First-principles data

Crystal & Symmetry & System & Theory & Remark & Result \\
\hline
ordered HgGe$_{0.5}$Si$_{0.5}$Sb$_{2}$(100) surface & I$\bar{4}$ & - & r2SCAN+rVV10 & - & specific surface energy 0.57 J m-2 \\
hafnium germanide (Hf$_{5}$Ge$_{3}$) & P6$_{3}$/mcm & - & r2SCAN+rVV10 & - & ratio of the two largest principal plasma energies (smaller/larger) 0.66; flat-surface absorptance averaged over the solar spectrum 48 %; visible light transmittance of a film 10 nm thick 20 %; Q$_{LSP}$ (−ε′/ε″) at 633 nm 0.00; reflectance R at λ = 633 nm 48 %; 633 nm reflectivity contrast between light polarizations 3 points \\
intermetallic SrPtZn$_{4}$ & P$\bar{6}$m2 & - & r2SCAN & - & bulk elastic modulus 81 GPa \\
intermetallic MnCoGa & I4mm & - & r2SCAN+DMFT at 600 K with a fixed double counting, paramagnetic, with an assumed rate for phonons & - & paramagnetic-state electrical resistivity at 600 K from dynamical mean-field theory 164 uOhm cm; S(600 K) from paramagnetic DMFT -16 μV K⁻¹ \\
MgCr2Se4 & C2/m & temperature: 300 & r2SCAN & - & r2SCAN BTE 4ph share of heat-carrying phonon scattering at room temperature 4.8 %; phonon MFP at 50% of cumulative κ$_{L}$ at room temperature from the Boltzmann transport equation with r2SCAN 26.5 nm \\
Na$_{2}$In$_{2}$GeS$_{6}$(010) surface & Cc & - & r2SCAN+rVV10 & perhaps lowered by a distortion & specific surface energy 0.48 J m-2 \\
Ho$_{3}$N$_{2}$Se(10$\bar{1}$1) surface & P6$_{3}$/mmc & - & r2SCAN & - & specific surface energy 1.39 J m-2 \\
Bi$_{3}$W$_{2}$SbO$_{12}$ & P1 & - & derived from AMSET without the carriers' screening of phonons (r2SCAN's bands fitted to HSE06's, with spin-orbit coupling), and from the phonons' Boltzmann equation (r2SCAN) & - & maximum n-type thermoelectric figure of merit at 900 K (κ$_{L}$ scaled from 300 K) 0.231 \\
lithium lead manganese oxide (Li$_{4}$PbMnO$_{6}$) & C2 & - & r2SCAN+U & - & E$_{f}$ -1.90 eV per atom \\
scandium hafnium germanide (ScHfGe$_{4}$) & Amm2 & compare: mixture & RPBE against the same mixture relaxed again & - & RPBE formation energy with respect to the mixture of competing phases -15 meV atom⁻¹ \\
ordered Mg$_{0.2}$Cd$_{0.8}$O & I$\bar{4}$ & - & G₀W₀@r2SCAN & - & computed minimum direct gap minus fundamental gap from G0W0, excluding exciton binding 0.00 eV \\
gadolinium boride (GdB) & Cmcm & - & r2SCAN & - & largest atomic magnetic moment 7.17 Bohr magnetons; saturation magnetic polarisation J$_{s}$ 0.00 T; Fermi-level spin polarization magnitude 0.00 %; energy by which FM order is favored over the best competing order -28 meV per magnetic atom \\
strontium lanthanum silver fluoride (Sr$_{2}$LaAgF$_{8}$) & I4/mmm & - & r2SCAN & - & D$_{calc}$ 4.94 g cm⁻³; energy above the lowest-energy combination of other phases 24 meV atom⁻¹; E$_{coh}$ 5.23 eV per atom \\
intermetallic BaAuSn & Imm2 & - & r2SCAN & - & shear modulus μ 26 GPa; tensile modulus 66 GPa \\
thallium manganese chloride (Tl$_{2}$MnCl$_{4}$) & P2$_{1}$/m & - & r2SCAN+rVV10 & - & E$_{f}$ -1.39 eV per atom \\
AgMoO2(AsO4) & P212121 & - & r2SCAN & - & bulk elastic modulus 39 GPa \\